Crystal	Space group	Case	Functional	Volume per atom [A^3/atom]
Li₃Sc₃Ag₃AlGa₂	Imm2	-	HSE06	17
MgCdSTe	Pmm2	-	PET-MAD-S 1.6+D3(BJ) (machine-learned potential)	28
ordered Ge₀.₂₅Si₀.₇₅	Pmmn	-	GFN1-xTB (tight binding)	23
LaCu₂AsP	I4mm	-	SCAN	18
ordered HgBr₁.₅I₀.₅	Cm	pressure: 1 GPa	r²SCAN+D3(BJ)	32
ordered HgSe₀.₃₇₅Te₀.₆₂₅	P3m1	-	PBEsol	32
W2AlGaS8	Cm	-	LDA	17
Cd5OSe4	I-4m2	-	r²SCAN+D3(BJ)	25